crystal; symmetry; system; functional; DOS within ~0.4 eV of E_F [states/eV per atom]
Ti2Ag; I4/mmm; Pb(Ag) center, 1 in 9; DFT (LDA); 0.911